Computed values

reaction H2O* → OH* + H* on Ir(111) precovered with 1.9 hfac per nm², 1.61 nm² cell, hfac: hexafluoroacetylacetonate by harmonic transition-state theory on rev-vdW-DF2 (remark: this method missed its lab check on clean surfaces' barriers; the layer rearranges into a higher form than its reference, and a lower one may exist) -> lg(k_fwd/s⁻¹) at 200 °C 3.6, lg(k_fwd/s⁻¹) at 300 °C 5.2, lg(k_fwd/s⁻¹) at 400 °C 6.4, log10 of the reverse rate coefficient in s⁻¹ per surface site at 300 °C, for unit coverages of the reacting species 8.5
Langmuir–Hinshelwood step cyclo[C(CHCH3)CH(O)CHCHCH](a) + O(a) → cyclo[C(CHCH2)CH(O)CHCHCH](a) + OH(a) over Rh(100) by harmonic transition-state theory on r2SCAN+rVV10//rev-vdW-DF2 (remark: the same calculation in rev-vdW-DF2 missed its lab check on barriers) -> log10 of the site-normalized forward rate constant in s⁻¹ at unit coverages, 200 °C 1.8, log10 of the site-normalized forward rate constant in s⁻¹ at unit coverages, 300 °C 3.6, log10 of the site-normalized forward rate constant in s⁻¹ at unit coverages, 400 °C 4.9, log10 of the reverse rate coefficient in s⁻¹ per surface site at 300 °C, for unit coverages of the reacting species 0.7
reaction AlH(acac)* → Al(acac)* + H* on Al-terminated Ni2Al3(10-11), acac: acetylacetonate by harmonic transition-state theory on r2SCAN+rVV10//rev-vdW-DF2 (remark: the same calculation in rev-vdW-DF2 missed its lab check on barriers; an earlier saddle may be higher) -> lg(k_fwd/s⁻¹) at 200 °C 5.9, lg(k_fwd/s⁻¹) at 300 °C 7.2, lg(k_fwd/s⁻¹) at 400 °C 8.2, log10 of the reverse rate coefficient in s⁻¹ per surface site at 300 °C, for unit coverages of the reacting species 10.1
reaction TiCpCl3* → Ti(cyclo[CCHCHCHCH])Cl3* + H* on Si-terminated C49-TiSi2(021) (axes a < c < b) by harmonic transition-state theory on optB88-vdW//rev-vdW-DF2 (remark: the same calculation in rev-vdW-DF2 missed its lab check on barriers; an adsorbed state has a lower form, perhaps behind a barrier; further bonds break past the saddle) -> lg(k_fwd/s⁻¹) at 200 °C 3.5, lg(k_fwd/s⁻¹) at 300 °C 5.0, lg(k_fwd/s⁻¹) at 400 °C 6.0
reaction Ru(EtCp)2* → Ru(EtCp)* + (EtCp)* on Ru(10-15) by harmonic transition-state theory on r2SCAN+rVV10//rev-vdW-DF2 (remark: the same calculation in rev-vdW-DF2 missed its lab check on barriers; an adsorbate's ring lies on the surface, and has nearly left its metal) -> lg(k_fwd/s⁻¹) at 200 °C 11.6, lg(k_fwd/s⁻¹) at 300 °C 11.8, lg(k_fwd/s⁻¹) at 400 °C 11.9, log10 of the reverse rate coefficient in s⁻¹ per surface site at 300 °C, for unit coverages of the reacting species -8.2
the reaction AlH3I* → AlH2I* + H* on Al/Cu-terminated η2-CuAl(001) (axes b < c < a) by harmonic transition-state theory on rev-vdW-DF2 (remark: this method missed its lab check on barriers) -> lg(k_fwd/s⁻¹) at 200 °C 7.0, lg(k_fwd/s⁻¹) at 300 °C 8.2, lg(k_fwd/s⁻¹) at 400 °C 8.9, log10 of the reverse rate coefficient in s⁻¹ per surface site at 300 °C, for unit coverages of the reacting species 9.6
the reaction CuO(Cp)* → CuO* + (Cp)* on Cu(111) by harmonic transition-state theory on optB88-vdW//rev-vdW-DF2 (remark: the same calculation in rev-vdW-DF2 missed its lab check on barriers) -> lg(k_fwd/s⁻¹) at 200 °C 5.8, lg(k_fwd/s⁻¹) at 300 °C 7.0, lg(k_fwd/s⁻¹) at 400 °C 7.8, log10 of the reverse rate coefficient in s⁻¹ per surface site at 300 °C, for unit coverages of the reacting species 10.5
surface reaction SiH3CH3_ad → SiH2CH3_ad + H_ad on Si-terminated MoSi2(112) (tetragonal phase) in the presence of 12.1 coadsorbed O per nm², 1.24 nm² surface supercell by harmonic transition-state theory on optB88-vdW//rev-vdW-DF2 (remark: the same calculation in rev-vdW-DF2 missed its lab check on clean surfaces' barriers; the surface itself rearranges; the layer has a lower arrangement that the search missed; may include a further rebuilding of the surface) -> lg(k_fwd/s⁻¹) at 200 °C -1.5, lg(k_fwd/s⁻¹) at 300 °C 1.0, lg(k_fwd/s⁻¹) at 400 °C 2.7, log10 of the reverse rate coefficient in s⁻¹ per surface site at 300 °C, for unit coverages of the reacting species 2.5
CH3CH2I* → CH2CH2I* + H* on Mo(110) precovered with 10.7 O/nm², 1.12 nm² surface supercell by harmonic transition-state theory on rev-vdW-DF2 (remark: this method missed its lab check on clean surfaces' barriers; the layer has a lower arrangement that the search missed; the barrier may be too high, as the path starts above the reactants' lowest state; the layer rearranges into a higher form than its reference, and a lower one may exist; further bonds break past the saddle) -> lg(k_fwd/s⁻¹) at 200 °C 0.6, lg(k_fwd/s⁻¹) at 300 °C 2.6, lg(k_fwd/s⁻¹) at 400 °C 3.9
dissociation of SiH2N(C(CH3)(NCH3))(CH3)* into SiHN(C(CH3)(NCH3))(CH3)* and H* on Co/Si-terminated CoSi2(110) by harmonic transition-state theory on r2SCAN+rVV10//rev-vdW-DF2 (remark: the same calculation in rev-vdW-DF2 missed its lab check on barriers) -> lg(k_fwd/s⁻¹) at 200 °C 12.6, lg(k_fwd/s⁻¹) at 300 °C 12.7, lg(k_fwd/s⁻¹) at 400 °C 12.8, log10 of the reverse rate coefficient in s⁻¹ per surface site at 300 °C, for unit coverages of the reacting species 12.9
reaction Ni(CH2CHCH2)(Cp)* → Ni(cyclo[CCHCHCHCH])(CH2CHCH2)* + H* on Al/Ni-terminated NiAl(110) precovered with 5.3 CH3 per nm², 0.94 nm² surface supercell by harmonic transition-state theory on rev-vdW-DF2 (remark: this method missed its lab check on clean surfaces' barriers; may be too fast, as any rise to the separated fragments isn't counted) -> lg(k_fwd/s⁻¹) at 200 °C 3.4, lg(k_fwd/s⁻¹) at 300 °C 5.0, lg(k_fwd/s⁻¹) at 400 °C 6.1, common logarithm of the reaction probability per surface collision from the gas phase at 300 °C, layer blocking not included -6.5
the reaction AlI3* → AlI2* + I* on Al-terminated θ-CuAl2(001) precovered with 3.8 (Cp) per nm², 1.83 nm² cell by harmonic transition-state theory on r2SCAN+rVV10//rev-vdW-DF2 (remark: the same calculation in rev-vdW-DF2 missed its lab check on clean surfaces' barriers; the surface itself rearranges; the search may have missed a lower arrangement of the layer; no saddle, and the path may rise further; may be too fast, as any rise to the separated fragments isn't counted) -> lg(k_fwd/s⁻¹) at 200 °C -8.7, lg(k_fwd/s⁻¹) at 300 °C -5.1, lg(k_fwd/s⁻¹) at 400 °C -2.5
step SiH3* → SiH2* + H* on Si-precovered CsCl-type RuSi(110) (Ru/Si termination, 14.4 Si nm⁻²), 0.97 nm² surface supercell by harmonic transition-state theory on RPBE//rev-vdW-DF2 (remark: the surface itself rearranges; the barrier may be too high, as the path starts above the reactants' lowest state) -> lg(k_fwd/s⁻¹) at 200 °C 0.0, lg(k_fwd/s⁻¹) at 300 °C 2.0, lg(k_fwd/s⁻¹) at 400 °C 3.4, log10 of the reverse rate coefficient in s⁻¹ per surface site at 300 °C, for unit coverages of the reacting species 4.3